Calculated properties

P21/c-phase Hf₀.₅Zr₀.₅O₂ doped with phosphorus (12.5% of cation sites), charge-balanced by cation vacancies (3.12% of cation sites), cell and ions relaxed to zero stress, single Zr₁₄Hf₁₃P₄O₆₄ SQS cell by r²SCAN+rVV10 -> mean Born effective charge of P 4.43 e, mean Born effective charge of Hf 5.10 e, mean Born effective charge of Zr 5.25 e, mean Born effective charge of O -2.46 e
Al₀.₆₇Sc₀.₃₃N:P (wurtzite, 4.17% of anion sites substituted), cell and ions relaxed to zero stress, single Al₃₂Sc₁₆P₂N₄₆ SQS cell by r²SCAN+rVV10 -> mean Born effective charge of P (perpendicular to c) -1.86 e, mean Born effective charge of P (along c) -3.13 e